HSE06 gives tetragonal Cs2Ca2AsSb (P4mm) a calculated bandgap of 2.17 eV.
HSE06 predicts that Sc2IrCu (Immm) has a calculated bandgap of 0.00 eV.
HSEsol predicts that hexagonal ScSb (scandium antimonide) (P6_3/mmc) has a calculated bandgap of 0.00 eV.
HSE06 predicts that rhombohedral In2S3 (indium(III) sulfide) (R-3m) has a calculated bandgap of 1.45 eV. In the lab, In2S3 (β, I41/amd) shows a band gap of 2.0 eV (direct).
HISS gives monoclinic MgZn3S2SeTe (Pm) a calculated bandgap of 2.18 eV.
LDA gives orthorhombic InAl4Sb5 (Imm2) a calculated bandgap of 1.02 eV.
HSE06 predicts that Ba2CoAgN (P4/mmm) has a calculated bandgap of 0.00 eV.
PBEsol predicts that orthorhombic MgCd6O7 (Imm2) has a calculated bandgap of 0.00 eV.
HSE06 gives cubic Be3HgTe4 (P-43m) a calculated bandgap of 1.77 eV.
HISS gives Hf6PtAl2 (P-62m) (-2% biaxial strain in the (11-20) plane) a calculated bandgap of 0.00 eV.
HSE06 predicts that tetragonal ScPt2Ag (P4/mmm) has a calculated bandgap of 0.00 eV.
LDA gives NiCu (P-6m2) a calculated bandgap of 0.00 eV.
HSE06 gives monoclinic Mg3ZnSe4 (Cm) a calculated bandgap of 3.11 eV.
HSE06 gives rhombohedral PbSb2SnO6 (R3) a calculated bandgap of 3.24 eV.
B3LYP+SOC predicts that rhombohedral Ge5S2Se2Te (R3m) has a calculated bandgap of 0.94 eV.
HSE06 predicts that orthorhombic NbV2Mn3Al6 (Imm2) has a calculated bandgap of 0.46 eV.
HSE06 predicts that orthorhombic NbNi2 (Immm) ((001) plane strained biaxially by +3.6%) has a calculated bandgap of 0.00 eV.
HISS+SOC predicts that hexagonal LaAuGe (P-6m2) has a calculated bandgap of 0.00 eV.
LDA predicts that trigonal Te4As3PI4 (P3m1) has a calculated bandgap of 0.93 eV.
GW (G0W0 from HSE06) predicts that hexagonal BaZnOTe (P6_3mc) has a calculated bandgap of 3.58 eV.
LDA predicts that rhombohedral Pd3Si2 (R-3m) has a calculated bandgap of 0.00 eV.
HSE06 gives tetragonal NiCuIn4 (P4/mmm) (P = 1.5 GPa) a calculated bandgap of 0.00 eV.
BLYP gives tetragonal BiSeO (I4/mmm) (under uniaxial strain of +1% in the [001] direction) a calculated bandgap of 0.50 eV.
rSCAN predicts that tetragonal YAg3P (P4mm) (at the lattice parameters of YPt3P) has a calculated bandgap of 0.00 eV.
DD-r2SCANH predicts that rhombohedral Zn5STe4 (R3m) ([11-20]–[0001] shear strain: +1.12%) has a calculated bandgap of 1.68 eV.
PBEsol+D3(BJ) gives tetragonal Mg4SnSiO8 (I-4) a calculated bandgap of 2.87 eV.
AM05 predicts that orthorhombic Ti2InB2 (Cmmm) has a calculated bandgap of 0.00 eV.
HSE06+D3 predicts that AuBr3 (P-1) (at 3 GPa) has a calculated bandgap of 1.53 eV.
PBEsol gives monoclinic RbKTl2Ag4Te4 (C2/m) a calculated bandgap of 0.26 eV.
HSE06 predicts that orthorhombic InGa2Al3P6 (Pmm2) (at the lattice parameters of InGa2Al3As6) has a calculated bandgap of 2.00 eV.
HSEsol predicts that monoclinic KLa2RuO6 (C2/m) (remark: not the ground state) has a calculated bandgap of 2.44 eV.
HSE06 predicts that tetragonal InP (indium(III) phosphide) (P4_2/mnm) has a calculated bandgap of 1.52 eV. Measurements on InP (zinc blende, F-43m) find a band gap of 1.34 eV (300 K).